First-principles data

ScSiSe₃ [R3̄], two-dimensional structure, number of layers: 2; rVV10; theoretical band-gap energy 1.23 eV
BaLa₃(112̄0) surface [R3̄m], 11.2 Å thick film; AM05; theoretical band-gap energy 0.00 eV
PtPd₂Al(101) surface [I4/mcm], 6.7 Å thick film; DFT-HSE06; theoretical band-gap energy 0.00 eV
Ca₂Al₂SiGeO₈F₂ [C2]; DFT-r2SCAN; theoretical band-gap energy 5.49 eV
Ga₃AlPAs₃ [P3m1]; AM05; theoretical band-gap energy 0.94 eV
La2GeI2 [R-3m], sheet, 2 layers; DFT (LDA); theoretical band-gap energy 0.31 eV
V₃WC₄ [Fmm2]; DFT-PBEsol; theoretical band-gap energy 0.00 eV
InGaSSe(100) surface [Pmn2₁], 7.8 Å thick film; DFT-PBEsol; theoretical band-gap energy 0.87 eV
Ca3PdIn3Sn2 [P-62m], (10-10) surface, 19.6 Å film; HSE03; theoretical band-gap energy 0.00 eV
Hf2NiSi2 [P4/mbm], (100) surface, 9.2 Å film; HISS; theoretical band-gap energy 0.00 eV
Li₂BaSiSTeSe₂ [Cm]; DFT-HSE06; theoretical band-gap energy 2.38 eV
Sr₃YZn₄(110) surface [P4/mmm], 10.6 Å thick film; HISS; theoretical band-gap energy 0.00 eV
Pd₂AuBi(110) surface [Fm3̄m], 4.6 Å thick film; DFT-HSE06; theoretical band-gap energy 0.00 eV
Ag₂ClF₂(001) surface [Fddd], 9.5 Å thick film; optB88-vdW; theoretical band-gap energy 0.00 eV
In₂Si₂TeS₅, two-dimensional structure; DFT-HSE06; theoretical band-gap energy 2.51 eV
Pb₅SSe₂Te₂(010) surface [C2/m], 6.6 Å thick film; HSEsol; theoretical band-gap energy 0.23 eV